DFT results

## a free-standing (10-10) film of 6 cation layers cut from wurtzite (P63mc) ZnO, bare
r2SCAN on r2SCAN+rVV10 geometries results
remark: not checked against measurements
surface energy (mean of both faces): 1.12 J/m²
energy relative to the bulk wurtzite (P63mc) phase: 195.3 meV per cation
magnitude of the difference between its faces' vacuum levels: 0.01 eV

## ruthenium monoaluminide in Pm-3m, (5 -1 1) facet, unreconstructed, vicinal to Al-ended (100), lowest-energy edge termination in PBEsol at midway chemical potentials, whose least coordinated atom is Al with 6 neighbours, stoichiometric
PBEsol results
remark: not checked against measurements
surface energy (chemical potentials midway between the pure elements' limits): 1.78 J/m²

## M-phase (P21/c) Hf0.5Zr0.5O2 (-101) film with 8 layers of metal ions and vacuum on both sides, Hf and Zr in alternate planes, with 1 HF taken up on each face per 35 Å² cell
r2SCAN on r2SCAN+rVV10 geometries results
remark: not checked against measurements
surface energy (mean of both faces, relative to the crystal and free HF at 0 K): 0.39 J/m²
energy relative to the bulk monoclinic (P21/c) phase and free HF at 0 K: 106.3 meV per cation
energy change from the bare film (per HF taken up, negative if favorable): -2.490 eV

## cobalt disilicide, (221) face, fluorite structure, unreconstructed, terrace ending in a whole Si-Co-Si layer, vicinal to (111), second lowest-energy edge termination in PBEsol at midway chemical potentials, whose least coordinated atom is Si with 4 neighbours, with 1 more Si atom per period than the crystal and its terraces would have
PBEsol results
remark: not checked against measurements
surface energy (chemical potentials midway between the pure elements' limits): 2.13 J/m²

## trimolybdenum silicide in Pm-3n, (100) face, outer planes as cut: Mo/Mo2Si/Mo/Mo2Si at depths of 0.0/1.2/2.4/3.7 Å
RPBE//rev-vdW-DF2 results
remark: not checked against measurements
surface energy (at mid-range chemical potentials): 2.74 J/m²

## isolated TiO2(112) slab of 6 cation layers cleaved from bulk anatase (I41/amd), at -2% biaxial strain, bare
LDA on r2SCAN+rVV10 geometries results
remark: not checked against measurements
surface energy (mean of both faces, relative to the equally strained crystal): 1.16 J/m²
magnitude of the difference between its faces' vacuum levels: 0.00 eV

## theta-Al2O3 (001) slab model (space group C2/m, 6 cation layers, no substrate), indexed on a 11.8 × 2.9 × 5.6 Å cell, 2×1 cell, with 2 HF taken up on each face per 34 Å² cell
r2SCAN on r2SCAN+rVV10 geometries results
remark: not checked against measurements
surface energy (mean of both faces, relative to the crystal and free HF at 0 K): -0.78 J/m²
energy relative to the bulk α (corundum, R-3c) phase and free HF at 0 K: -83.3 meV per cation
energy of the crystal that it was cut from relative to the bulk α (corundum, R-3c) phase: 54.6 meV per cation
energy change from the bare film (per HF taken up, negative if favorable): -3.499 eV

## vacuum-separated ZrO2 (111) slab containing 8 cation planes and constructed from the non-centrosymmetric orthorhombic structure (space group Pca2_1), polar axis c, with 1 × (OH⁻ added on the positive face and H⁺ added on the negative face) per 46 Å² cell
LDA on r2SCAN+rVV10 geometries results
remark: not checked against measurements
surface energy (mean of both faces, relative to the crystal and free H2O at 0 K): 1.10 J/m²
energy relative to the bulk monoclinic (P21/c) phase and free H2O at 0 K: 236.0 meV per cation
energy of the crystal that it was cut from relative to the bulk monoclinic (P21/c) phase: 40.1 meV per cation
energy change from the bare film (per pair of charges put on the faces, taking up H2O, negative if favorable): -3.025 eV

## a free-standing (010) film of 6 cation layers cut from monoclinic (P21/c) HfO2, with 3 H2O taken up on each face per 26 Å² cell
r2SCAN+rVV10 results
remark: this method missed its lab check
surface energy (mean of both faces, relative to the crystal and free H2O at 0 K): -0.62 J/m²
energy change from the bare film (per H2O taken up, negative if favorable): -1.323 eV

## free-standing (10-11) film of 4 cation layers cut from hexagonal (P-3m1) La2O3, indexed on a 3.9 × 3.9 × 6.1 Å cell, bare
PBEsol on r2SCAN+rVV10 geometries results
remark: not checked against measurements
surface energy (mean of both faces): 1.20 J/m²
energy relative to the bulk hexagonal (P-3m1) phase: 513.7 meV per cation
magnitude of the difference between its faces' vacuum levels: 0.01 eV

## free-standing α-Ga2O3 in the corundum structure (R-3c, (01-12) slab, thickness = 14 cation layers), indexed on a 5.0 × 5.0 × 13.4 Å cell, bare
one-shot HSE06 on r2SCAN+rVV10 orbitals and geometries results
remark: not checked against measurements
surface energy (mean of both faces): 1.39 J/m²
energy relative to the bulk β (C2/m) phase: 237.4 meV per cation
energy of the crystal that it was cut from relative to the bulk β (C2/m) phase: 72.4 meV per cation

## free-standing GeO2 in the rutile structure (P42/mnm, (110) slab, thickness = 4 cation layers), 2×1 cell, with 1 NH3 taken up on each face per 36 Å² cell
PBEsol on r2SCAN+rVV10 geometries results
remark: not checked against measurements
surface energy (mean of both faces, relative to the crystal and free NH3 at 0 K): 0.32 J/m²
energy relative to the bulk rutile (P42/mnm) phase and free NH3 at 0 K: 89.3 meV per cation
energy change from the bare film (per NH3 taken up, negative if favorable): -1.518 eV

## a free-standing (110) film of 8 cation layers cut from cubic (fluorite, Fm-3m) CeO2, with 1 × (O replaced by 2 Cl) on each face per 42 Å² cell
LDA on r2SCAN+rVV10 geometries results
remark: not checked against measurements
surface energy (mean of both faces, relative to the crystal and free HCl and H2O at 0 K): 0.52 J/m²
energy relative to the bulk cubic (fluorite, Fm-3m) phase and free HCl and H2O at 0 K: 169.2 meV per cation
energy change from the bare film (per O replaced by 2 Cl, taking up HCl and giving off H2O, negative if favorable): -2.133 eV
magnitude of the difference between its faces' vacuum levels: 0.00 eV

## a free-standing (11-20) film of 10 cation layers cut from wurtzite (P63mc) AlN, with 3 H2O taken up on each face per 27 Å² cell
PBEsol on r2SCAN+rVV10 geometries results
remark: the same calculation in r2SCAN+rVV10 missed its lab check
surface energy (mean of both faces, relative to the crystal and free H2O at 0 K): -2.17 J/m²
energy change from the bare film (per H2O taken up, negative if favorable): -2.561 eV

## Rh2Si in Pnma, (102) face, outer planes as cut: Rh/Rh/Rh/Si at depths of 0.0/0.4/0.9/1.1 Å, axes: 5.5 × 3.9 × 7.4 Å
rev-vdW-DF2 results
remark: not checked against measurements
surface energy (at mid-range chemical potentials): 2.26 J/m²
surface energy (Si-poor limit): 2.34 J/m²
surface energy (Si-rich limit): 2.19 J/m²

## VSi2 in P6222, (20-21) surface, outer planes as cut: VSi2/V/Si2/Si at depths of 0.0/0.6/0.7/1.2 Å
r2SCAN+rVV10//rev-vdW-DF2 results
remark: not checked against measurements
surface energy: 2.68 J/m²